Computed values

Sr4Sb2O [Pnma]
functional: DFT-r2SCAN
mass per unit volume: 4.44 g/cm³
formation energy with respect to competing phases: 72 meV per atom
E_coh: 3.90 eV per atom

RbDyS2 [R-3m], (10-14) surface plane
functional: r2SCAN+rVV10
E_surf: 0.5 J/m²